Calculated properties

compound; symmetry; case; functional; cell volume per atom [Å³ per atom]
orthorhombic Pb3SnSe3Te; Amm2, no. 38; -2% biaxial strain in the (001) plane; PET-MAD-S 1.6 (machine-learned potential); 29.8